Computed values

DFT-PBEsol gives RuCu2Ti [F-43m] a DOS within ~0.2 eV of EF of 0.330 states/eV per atom and an average band velocity magnitude at EF of 3.519 10⁵ m/s.

HISS predicts that Pd3Ag [Cmmm] has a DOS within ~0.2 eV of EF of 0.668 states/eV per atom and an average band velocity magnitude at EF of 4.706 10⁵ m/s.

DFT (r2SCAN) predicts that Au2Ag2SnSb [I4mm] has a DOS within ~0.2 eV of EF of 0.347 states/eV per atom.

DFT (LDA) gives Zr3N2 [R-3m] (at 1.5 GPa) (remark: doubtful: the average over energy may be far from the value at the Fermi level itself, and can even change the other way) a DOS within ~0.2 eV of EF of 0.528 states/eV per atom.

DFT-PBEsol gives CuAg [P-6m2] (on the lattice of PtAg) a DOS within ~0.2 eV of EF of 0.318 states/eV per atom and an average band velocity magnitude at EF of 11.39 10⁵ m/s.

DFT (LDA) gives AgPt2Zn2Ga2 [R-3m] a DOS within ~0.2 eV of EF of 0.287 states/eV per atom.

OFR2 gives MoZn2Al [P4/mmm] (+3% shear strain between [100] and [001]) a DOS within ~0.2 eV of EF of 0.613 states/eV per atom, an average band velocity magnitude at EF of 3.466 10⁵ m/s, an energy difference ΔE with respect to the unstrained lattice of 4.263 meV per atom and a shear stress σs of 3.169 GPa.

DFT (LDA) gives Nb2Zn [P4/nmm] a DOS within ~0.2 eV of EF of 0.884 states/eV per atom.

hybrid DFT (HSE06) gives VNbMoP3 [R3] (+1.6% biaxial strain in the (0001) plane) a DOS within ~0.2 eV of EF of 0.389 states/eV per atom, an energy difference ΔE with respect to the unstrained lattice of 6.481 meV per atom and a ⟨σ∥⟩ (tension positive) of 4.554 GPa.

hybrid DFT (HSE06) predicts that MgAgZn2 [P4/mmm] has a DOS within ~0.2 eV of EF of 0.273 states/eV per atom and an average band velocity magnitude at EF of 12.58 10⁵ m/s.

hybrid DFT (HSE06) predicts that ZrCuIn [F-43m] (on the lattice of ZrAuIn) has a DOS within ~0.2 eV of EF of 0.156 states/eV per atom and an average band velocity magnitude at EF of 2.799 10⁵ m/s.

BEEF-vdW gives Pd5Ge [C2/m] a DOS within ~0.2 eV of EF of 0.628 states/eV per atom.

DFT-PBEsol gives Sc3PdC [I4/mcm] a DOS within ~0.2 eV of EF of 1.012 states/eV per atom.

DFT (LDA) predicts that CuGaO2 [I-42d] has a DOS within ~0.2 eV of EF of 0.586 states/eV per atom.

DFT (r2SCAN) gives Ir4Cu3 [R3] (at 10 GPa) a DOS within ~0.2 eV of EF of 0.882 states/eV per atom.

PBEsol+D3 gives Ag3BiS4 [I-42m] a DOS within ~0.2 eV of EF of 0.478 states/eV per atom.